Computed values

At the rev-vdW-DF2 level, the reaction Ru(cyclo[CCHCHCHCHCH])* → Ru* + cyclo[CCHCHCHCHCH]* on Ru(10-11) shows a TS Ru···C distance (bond cleavage) of 2.62 Å, an imaginary frequency of the transition state (magnitude, rigid slab) of 92 cm⁻¹, a transition-state net Bader charge of the adsorbate of -0.62 e and a ZPE correction to the forward barrier of -0.07 eV.
At the rev-vdW-DF2 level, the reaction Ru(C2H4)Cl3* → RuCl3* + C2H4* on Al-terminated RuAl(100) shows a TS Ru···C distance (bond cleavage) of 3.25 Å, an imaginary frequency of the transition state (magnitude, rigid slab) of 100 cm⁻¹, a transition-state net Bader charge of the adsorbate of -3.09 e and a ZPE correction to the forward barrier of -0.08 eV.
At the rev-vdW-DF2 level, the reaction Ru(cyclo[CCHCHCHCH])(Cp)* → Ru(Cp)* + cyclo[CCHCHCHCH]* on Ru/Si-terminated CsCl-type RuSi(110) (remark: the saddle has no imaginary mode on a rigid slab; the barrier may be too low, as DFT didn't follow the whole path) shows a TS Ru···C distance (bond cleavage) of 3.26 Å, a transition-state net Bader charge of the adsorbate of -0.84 e and a ZPE correction to the forward barrier of -0.03 eV.